DFT results

1. Ti2PTe (R3m): DFT (r2SCAN) computed band gap with spin-orbit coupling 0.00 eV
2. Mg2GaSn2 (Cmc21): DFT (r2SCAN) computed band gap with spin-orbit coupling 0.00 eV
3. Hf$_4$In$_5$Ga$_2$ (P2/m, no. 10): DFT (r2SCAN) computed band gap with spin-orbit coupling 0.00 eV
4. MoCrIr$_6$ (P$\bar{6}$m2, no. 187): DFT (r2SCAN) computed band gap with spin-orbit coupling 0.00 eV
5. CaAu$_2$Zn (R$\bar{3}$m, no. 166): DFT (r2SCAN) computed band gap with spin-orbit coupling 0.00 eV
6. TaAl (P21/m): DFT (r2SCAN) computed band gap with spin-orbit coupling 0.00 eV [lab value: TaAl (phase not stated): band gap 0 eV (metallic, no gap)]
7. MgZrSn (P4/nmm): DFT (r2SCAN) computed band gap with spin-orbit coupling 0.00 eV
8. Rb$_3$CmP$_2$S$_8$ (P2$_1$, no. 4): r2SCAN+rVV10 computed band gap with spin-orbit coupling 2.19 eV
9. Ca$_8$SnBi$_5$ (I$\bar{4}$, no. 82): r2SCAN+rVV10 computed band gap with spin-orbit coupling 0.00 eV
10. Ba$_2$CuAgAu$_6$ (C2/m, no. 12): DFT (r2SCAN) computed band gap with spin-orbit coupling 0.00 eV
11. Au$_6$InO$_8$Cl (Fm$\bar{3}$m, no. 225): hybrid DFT (HSE06) computed band gap with spin-orbit coupling 0.10 eV, computed least direct gap with spin-orbit coupling 0.10 eV
12. CaY$_4$Te$_5$ (I4/m, no. 87): r2SCAN+rVV10 computed band gap with spin-orbit coupling 0.00 eV
13. Li$_3$Pa$_2$ZrSe$_6$ (C2/m, no. 12): DFT (r2SCAN) computed band gap with spin-orbit coupling 0.00 eV
14. Pd$_2$PtSn$_8$ (P$\bar{1}$, no. 2): DFT (r2SCAN) computed band gap with spin-orbit coupling 0.00 eV
15. Y$_2$ThSi$_4$ (Immm, no. 71): DFT (r2SCAN) computed band gap with spin-orbit coupling 0.00 eV
16. HfTi$_2$Ni (P4/mmm, no. 123): DFT (r2SCAN) computed band gap with spin-orbit coupling 0.00 eV
17. Na$_4$TlRh$_3$O$_8$ (R$\bar{3}$m, no. 166): hybrid DFT (HSE06) computed band gap with spin-orbit coupling 2.94 eV
18. YAsTe (P4/nmm): hybrid DFT (HSE06) computed band gap with spin-orbit coupling 0.00 eV
19. HfIr4Sn6 (I-42m): DFT (r2SCAN) computed band gap with spin-orbit coupling 0.00 eV
20. AcB$_{12}$H$_{12}$ (P31c, no. 159): DFT (r2SCAN) computed band gap with spin-orbit coupling 0.00 eV
21. BaAgIn2Pb (I4mm): DFT (r2SCAN) computed band gap with spin-orbit coupling 0.00 eV
22. MoPt$_6$Zn (P4/mmm, no. 123): DFT (r2SCAN) computed band gap with spin-orbit coupling 0.00 eV
23. GeAsTe$_3$ (P2$_1$/m, no. 11): hybrid DFT (HSE06) computed band gap with spin-orbit coupling 0.00 eV
24. CaSnSb$_2$ (I4/mcm, no. 140): hybrid DFT (HSE06) computed band gap with spin-orbit coupling 0.00 eV